Simulation summary

crystal & system & method & remark & result \\
\hline
Y at the coincidence interface of Cu(111) with β-Si3N4(0001) & one solute atom per 0.50 nm², matched at 9:1 surface cells, rotated by 0°, Si3N4 strained by -0.3% and -0.3% & RPBE & not checked against measurements; an idealized interface, with no sites tried inside the Si3N4 & impurity segregation energy from substitutional solution in bulk copper, energetically most favourable site (negative if bound) -2.27 eV \\
interfacial Mo in the Cu(111)/N-TaN(0001) coincidence interface (N-terminated TaN, WC structure type) & one impurity atom per 0.66 nm², near-coincidence match of 4:3 surface cells, in-plane rotation 30°, misfit accommodated by straining TaN -0.6% and -0.6% & DFT (PBEsol) & not checked against measurements; an idealized interface, with no sites tried inside the TaN; the two sides sheared, so it depends on the coverage & impurity segregation energy from substitutional solution in bulk copper, energetically most favourable site (negative if bound) -2.22 eV \\
P at the fcc Cu Σ13 (510)[001] symmetric tilt boundary & 1 solute atom per 0.98 nm² & RPBE & the same calculation in r2SCAN missed its lab check & impurity segregation energy from substitutional solution in bulk copper, energetically most favourable site (negative if bound) -0.69 eV \\
Hf at the CSL interface of Cu(111) with two graphene layers & most stable interstitial site, one solute atom per 0.66 nm², matched at 12:13 surface cells, rotated by 16.1°, graphene strained by -1.5% and -1.5% & r2SCAN+rVV10 & not checked against measurements; an idealized interface, with no sites tried inside the graphene & ΔE$_{seg}$ (bulk Cu substitutional reference, negative = exothermic segregation) 1.11 eV \\
molybdenum segregated at the Cu(111)∥N-terminated wz-AlN(000$\bar{1}$) coincidence interface & solute at an Cu site, 0.9 Å from the interface plane, 0.72 nm² of interface per solute atom, matching 13:9 surface unit cells, rotated 13.9°, AlN at -2.2% and -2.2% strain & DFT (r2SCAN) & not checked against measurements; an idealized interface, with no sites tried inside the AlN; the cell's two interfaces act on each other across the thin layer & ΔE$_{seg}$ (bulk Cu substitutional reference, negative = exothermic segregation) -0.51 eV \\
Ga at the coincidence-site-lattice (CSL) interface of Cu(111) and trigonal Ta$_{2}$N(0001) with Ta termination & solute at an Cu site, 1.0 Å from the interface plane, 0.72 nm² of interface per solute atom, matching 13:9 surface unit cells, rotated 13.9°, Ta$_{2}$N at -1.2% and -1.2% strain & DFT (r2SCAN) & not checked against measurements; an idealized interface, with no sites tried inside the Ta2N & ΔE$_{seg}$ (bulk Cu substitutional reference, negative = exothermic segregation) -0.16 eV \\